DFT results

We ran HSE06 on triclinic CoIr3Sb4P4 in P1, No. 1 and found that its mixing energy relative to IrSbP and CoSbP in the P21/c structure is 16.13 meV per atom.

We ran SCAN on PdNi2AuIn6 in Pm and found that its computed bandgap is 0.00 eV.

When a neutral H interstitial in Pt2NiCuAl2 in R3m (24-atom cell, from the pure elements) is calculated with r2SCAN, the E_form is 0.13 eV.

When Se_N (site 3 of 3) in monoclinic Y2C3N6 in C2/m, No. 12 (1 in 18) is calculated with PBE0, the computed maximum bandgap in the neighbourhood of the Fermi energy is 2.567 eV, the computed E_gap (HOMO-LUMO) is 2.567 eV, the total magnetic moment per cell is 1 μB and the largest local magnetic moment (spin contribution) is 0.123 μB.

When V5Ru6Zn in Cmmm is calculated with PET-MAD-S 1.6 (machine-learned potential), the volume per atom is 13.4 Å³ per atom.

We ran r2SCAN+D3(BJ) on monoclinic Sc4BiAs2 in P21/m, No. 11 and found that its electronic density of states near the Fermi level (within about 0.4 eV) is 0.573 states/eV per atom.

When the (100) facet of orthorhombic RuAl2 in Fddd, No. 70 (10.6 Å film) is calculated with r2SCAN, the surface formation energy is 2.60 J m⁻².

We ran HSE06 on the (10-10) facet of wurtzite LiBr (14.3 Å film) and found that its computed bandgap is 6.02 eV. Experiment gives bulk LiBr (rock salt, Fm-3m) a band gap of 7.6 eV (mostly low-temperature values).

We ran r2SCAN on tetragonal Zr2ZnAl in I4/mmm, No. 139 and found that its length of lattice vector a is 4.333 Å, its lattice constant c is 8.010 Å, its theoretical density is 6.070 g/cm3, its average nearest-neighbor distance is 2.950 Å and its separation of the closest pair of atoms is 2.950 Å.

We ran r2SCAN+D4+SOC on S_As (site 1 of 3) in triclinic In3Ga2AlAs6 in P1, No. 1 (1 in 18) (remark: doubtful: it includes the strain energy of another functional's geometry) and found that its ΔE_sub is 0.15 eV.

When orthorhombic Ca4Cu3Zn in Pmm2, No. 25 is calculated with HSE06, the electronic density of states near the Fermi level (within about 0.4 eV) is 0.491 states/eV per atom.

When the (110) surface of TiNbSi4 in F222 (8.3 Å film) is calculated with PBEsol, the surface formation energy is 2.66 J m⁻².

We ran PBEsol on rhombohedral CdHg3Se2Te2 in R3m, No. 160 and found that its incompressibility is 46 GPa.

When V_Fe^× in trigonal Ti3FeS6 in P-31c, No. 163 (40-atom cell, from the pure elements) is calculated with PBEsol, the E_form is 0.89 eV.

We ran HSE06 on the (110) facet of tetragonal HfTa4Nb5 in P4/mmm, No. 123 (9.3 Å film) (remark: doubtful) and found that its electronic density of states near the Fermi level (within about 0.2 eV) is 1.081 states/eV per atom.

When a neutral Ge interstitial in CaAg2GeF8 in Cmmm (24-atom cell) is calculated with HSE06, the computed maximum bandgap in the neighbourhood of the Fermi energy is 2.505 eV and the computed E_gap (HOMO-LUMO) is 1.340 eV.